alpha-alumina, substitutional antimony on the aluminum site (Sb_Al), charge +1, spin 1/2, about C3 symmetry, nucleus: Sb with 6 O at 2.03 to 2.11 Å, part of the defect and with the most spin by HSE06 hybrid DFT (remark: this charge is never the stable one; the isotropic part lacks core polarization) => principal component of the ¹²¹Sb hyperfine A tensor with the lowest absolute value 17189 MHz, A(¹²¹Sb) principal value (second largest in magnitude) 17189 MHz, largest-magnitude principal component of A(¹²¹Sb) 17345 MHz
IGZO [P2/m, #10], substitutional antimony on the gallium site (Sb_Ga), Ga and Zn ordered in rows, charge +1, spin 1/2, about Cs symmetry, nucleus: Sb with 5 O at 1.94 to 2.15 Å, part of the defect and with the most spin by HSE06 hybrid DFT (remark: this charge is never the stable one; the isotropic part lacks core polarization) => principal component of the ¹²¹Sb hyperfine A tensor with the lowest absolute value 10708 MHz, A(¹²¹Sb) principal value (second largest in magnitude) 10741 MHz, largest-magnitude principal component of A(¹²¹Sb) 10967 MHz